| Compound | Space group | Case | Method | Result |
|---|---|---|---|---|
| cubic NbWMo2 | F-43m, No. 216 | point defect Zr_W, 1 in every 8 substituted | r2SCAN | lattice parameter along the a axis 6.394 angstrom; mean dopant–neighbour distance over the 8 closest atoms 2.816 angstrom; volumetric strain based on volume per atom 0.898 % |
| Nb2TiSe6 | - | point defect Cl_Se (next to 1 Nb and 2 Ti) in a sheet, 1 in every 18 substituted | r2SCAN | lattice parameter along the a axis 3.533 angstrom; unit-cell edge length b 18.36 angstrom; thickness between the outermost atoms 3.655 angstrom; mean dopant–neighbour distance over the 3 closest atoms 2.633 angstrom; areal strain based on area per atom 0.449 % |